DFT results

the reaction MoOCl4* + Si* → MoOCl3* + SiCl* on Si-terminated Mo3Si(110) precovered with 8.9 Si per nm², 1.35 nm² cell
functional: harmonic transition-state theory on RPBE//rev-vdW-DF2
remark: an adsorbed state may be short-lived; it may split as it lands; only an estimate, as no saddle converged; may be too fast, as any rise to the separated fragments isn't counted
common logarithm of the rate constant of the forward reaction in s⁻¹ per site, at 200 °C and unit coverages: 13.0
common logarithm of the rate constant of the forward reaction in s⁻¹ per site, at 300 °C and unit coverages: 13.1
common logarithm of the rate constant of the forward reaction in s⁻¹ per site, at 400 °C and unit coverages: 13.1

SiI3OCH(CH3)2* dissociation into CH3CH(CH3)O* and SiI3* on the Si/Ti-terminated Ti5Si3(0001) surface
functional: harmonic transition-state theory on r²SCAN+rVV10//rev-vdW-DF2
remark: the same calculation in rev-vdW-DF2 missed its lab check on barriers; run without spin, with rev-vdW-DF2's change with spin added; the program warned about an electronic state; an adsorbate has partly split; it probably has a faster way to split; further bonds break past the saddle
log10 of the forward rate constant in s⁻¹ at 200 °C: 6.1
log10 of the forward rate constant in s⁻¹ at 300 °C: 7.3
log10 of the forward rate constant in s⁻¹ at 400 °C: 8.2